{"formula": "Sc3Zr2N4", "sg": "R-3m", "case": "temperature: 300", "xc": "Boltzmann equation in PET-MAD, on a structure that the potential relaxed and DFT didn't", "remark": "without scattering by electrons; metallic, and in good metals electrons carry most of the heat; the lattice part leaves out scattering by electrons, so may be too high", "lattice thermal conductivity along b at 300 K by the Boltzmann equation in a learned potential [W/(m K)]": 26.61, "lattice thermal conductivity along c at 300 K by the Boltzmann equation in a learned potential [W/(m K)]": 10.57}